Computed values

Compound, Functional, Remark, "Terrace hopping barrier, upper terrace [eV]", "Migration barrier along the step bottom, by hopping [eV]", Energy barrier for an adatom at the upper step edge to hop down to the lower terrace [eV], Excess energy of the hop-down transition state over the terrace-hop transition state [eV], "Activation energy for step descent via the exchange mechanism, starting at the upper edge [eV]", Ehrlich–Schwoebel barrier for exchange (step-descent saddle energy minus terrace saddle energy) [eV]
isolated Bi adatom at the B-type step (triangular microfacet) on Ti(0001), r2SCAN+rVV10, this method missed its lab check on barriers, 0.064, 0.067, 0.918, 0.695, 0.189, -0.034